DFT results

formula  method  remark  log₁₀ of the rate coefficient in cm³ molecule⁻¹ s⁻¹ at 100 °C in the high-pressure limit  log₁₀ of the rate coefficient in cm³ molecule⁻¹ s⁻¹ at 200 °C in the high-pressure limit  log₁₀ of the rate coefficient in cm³ molecule⁻¹ s⁻¹ at 300 °C in the high-pressure limit  log₁₀ of the rate coefficient in cm³ molecule⁻¹ s⁻¹ at 400 °C in the high-pressure limit
the gas-phase ligand exchange GaH2(CH3) + AlH3 → GaH3 + AlH2(CH3)  transition-state theory with Eckart tunneling on r2SCAN-D4//ωB97X-D3(BJ)  not checked against measurements; overstated, as the saddle lies below the reactants; the pair may be trapped as a complex  -9.3  -9.3  -9.4  -9.6
the gas-phase protolysis SiH2Cl2 + PH3 → PH2SiH2Cl + HCl  transition-state theory with Eckart tunneling on PW6B95-D3(BJ)//ωB97X-D3(BJ)  the same calculation in ωB97M-V missed its lab check on rates  -33.1  -28.9  -26.0  -23.9